formula & case & functional & remark & isotropic ¹¹⁹Sn hyperfine coupling a [MHz] & axial ¹¹⁹Sn hyperfine coupling b (A∥ = a + 2b) [MHz] \\
\hline
rutile stannic oxide & substitutional Cu impurity at the Sn site, charge 0, spin 3/2, about C2v symmetry, nucleus: Sn with 6 O at 2.02 to 2.22 Å, 3.92 Å from the atom with the most spin, mean of 2 alike & r²SCAN on HSE06 geometries & the ground state is unsure; the isotropic part lacks core polarization & 46.2 & 1.26 \\